Computed values

| Compound | Case | Theory | Nuclear quadrupole coupling constant (NQCC) of gallium-69 [MHz] | ∫(ρ↑ − ρ↓) dV over the atom's Voronoi cell [electrons] |
|---|---|---|---|---|
| monoclinic Ga2O3 | complex formed by Mg replacing Ga and Fe replacing Ga, charge 0, spin 2, on the Ga site with 6 O at a mean 2.00 Å and the Ga site with 6 O at a mean 2.00 Å, about C1 symmetry, nucleus: Ga with 6 O at 1.92 to 2.11 Å, 3.06 Å from the atom with the most spin | PBEsol on HSE06 geometries | 13.3 | 0.004 |